Simulation summary

Compound	Symmetry	Functional	Remark	Formation energy from the elements [eV/atom]
Sc-Au-Al-Zn compound Sc3Au2Al2Zn2	Cm	r²SCAN-L	doubtful: it includes the strain energy of another functional's geometry	-0.57
ZrSc3Ir6In4	Pm	GGA-PBEsol	-	-0.58
CuZrF6	C2/m	HSE	doubtful	-3.15
Mg-La-Co compound MgLa2Co2	C2/m	TM	doubtful: it includes the strain energy of another functional's geometry	0.05
Fe5Ir4	I4/mmm	HSE	not the ground state	-0.11
W4Mo4CoNi	P1	PET-OMat-S (machine-learned potential)	-	0.17
Nb-Pt compound NbPt8	I4/mmm	SevenNet-l3i5 (machine-learned potential)	-	-0.39
YSc5N6 (yttrium scandium nitride)	P2/m	r²SCAN	doubtful: it includes the strain energy of another functional's geometry	-2.14